Calculated properties

1. Cu3TlS3 (Pm-3n): r2SCAN meta-GGA states at Fermi level with spin-orbit coupling 0.62 per eV per atom
2. Mg6PtGa2 (P-62m): r2SCAN meta-GGA states at Fermi level with spin-orbit coupling 0.36 per eV per atom